DFT results

## CuPdO2 (Pmna, No. 53)
DFT-r2SCAN results
hole effective mass along c: 1.9 m_e
m_h* (∥ a): 2.0 m_e
m*_h,b: 2.4 m_e

## ordered Ge0.3125Si0.6875 (P1, No. 1)
DFT-r2SCAN results
effective mass of holes at 25° to the ac-plane normal: 0.26 m_e
hole effective mass at 21° from the a axis: 0.33 m_e
m* of holes at 7° from the normal to (001): 0.39 m_e